{"formula": "Fe2BiSb3F16", "sg": "Cm", "xc": "r2SCAN meta-GGA", "net magnetization [μB/atom]": 0.36}
{"formula": "LuVO4", "sg": "P2/c", "case": "(0 0 1)-oriented surface, 7.6 Å film", "xc": "HSE06 hybrid DFT", "valence band maximum below the vacuum level [eV]": 8.44}
{"formula": "hcp Ni", "sg": "P63/mmc", "case": "(11-20) surface, 7.3 Å film", "xc": "DFT (PBEsol)", "electronic density of states near the Fermi level (within about 0.2 eV) [states/eV per atom]": 1.706, "spin polarization P close to the Fermi level [%]": -82.55, "largest atomic spin magnetic moment [μB]": 0.814}
{"formula": "MgMnF4", "sg": "C2/c", "case": "(0 0 1)-oriented surface, 3.6 Å film", "xc": "HSE06 hybrid DFT", "valence band maximum below the vacuum level [eV]": 7.91}
{"formula": "Sc2Se3", "sg": "Fddd", "case": "(0 0 1)-oriented surface, 17.1 Å film", "experimental value": "bulk Sc2Se3 (Fddd): band gap 2.13 eV", "xc": "HSE06 hybrid DFT", "calculated minimum direct band gap [eV]": 1.783}
{"formula": "LaNiAu2", "sg": "Cmcm", "case": "(0 0 1)-oriented surface, 15.0 Å film", "xc": "HSE06 hybrid DFT", "remark": "doubtful: it includes the strain energy of another functional's geometry", "E_surf [J/m²]": 1.13}
{"formula": "RuIr2Co2", "sg": "R-3m", "xc": "r²SCAN+rVV10", "remark": "doubtful: it includes the strain energy of another functional's geometry", "formation enthalpy [eV/atom]": 0.14}
{"formula": "YSeF", "sg": "P-6m2", "xc": "WC", "elastic modulus C13 [GPa]": 44.95, "elastic modulus C33 [GPa]": 166.1, "elastic modulus C44 [GPa]": 48.19, "ν (Hill average)": 0.284}